Calculations on monoclinic K₆Si₂O₇ (P2₁/c) (+3% biaxial strain in the (100) plane) with r²SCAN yield a longest distance from O to its first shell of neighbours of 1.692 Å and a strain normal to the (100) plane of -2.427 %.

Calculations on orthorhombic Rb₂PbO₃ (Cmc2₁) with PBE yield a longest distance from O to its first shell of neighbours of 2.230 Å.

With PBEsol, we obtain for orthorhombic HfZr₃O₈ (Pmm2) (-1% biaxial strain in the (001) plane) a longest distance from O to its first shell of neighbours of 2.605 Å and a strain normal to the (001) plane of 0.450 %.

Calculations on gamma-tungsten(VI) oxide (+1.5% biaxial strain in the (001) plane) with PBE yield a longest distance from O to its first shell of neighbours of 2.033 Å and a strain normal to the (001) plane of -2.191 %.

Calculations on monoclinic SnWO₅ (Pm) (+1.2% uniaxial strain along [001]) with PBEsol yield a longest distance from O to its first shell of neighbours of 2.159 Å and a mean transverse strain of -0.127 %.

With PBEsol, we obtain for orthorhombic Pb₂TiHfO₆ (Amm2) a longest distance from O to its first shell of neighbours of 2.073 Å.

Calculations on CdZn2O3 (Cm) (+1.5% uniaxial strain along [100]) with PBE yield a longest distance from O to its first shell of neighbours of 2.232 Å and a mean transverse strain of -0.561 %.

Calculations on brookite titania (Pbca) with PBEsol yield a longest distance from O to its first shell of neighbours of 2.052 Å.